DFT results

formula & space group & system & method & remark & result \\
\hline
AgHg2TlS4 & I-42m & copper atom occupying a silver lattice site (CuAg), 1 in 4 & r2SCAN0 & - & calculated maximum gap around the Fermi energy 1.151 eV; calculated electronic gap between occupied and empty levels 1.151 eV \\
Cs4AgI3 & Cmmm & selenium atom occupying an iodine lattice site (SeI) (site 2 of 2), 1 in 12 & HSE & doubtful: it includes the strain energy of another functional's geometry & ΔE_sub 2.40 eV \\
Mg2TiAu3 & P4/mmm & - & MACE-MPA-0 (machine-learned potential) & - & heat of formation -0.51 eV per atom \\
AuGaSe2 & Pna21 & - & PET-OMAD-S+D3(BJ) (machine-learned potential) & - & cell volume per atom 22.7 Å³/atom \\